Computed values

Within optB88-vdW, ordered Cs0.5K1.5Se2.5S0.5 (No. 1) (remark: doubtful: it includes the strain energy of another functional's geometry) is found to have an enthalpy of mixing ΔH_mix from the Cm end members CsK3Se6 and CsK3S6 of -0.447 meV/atom.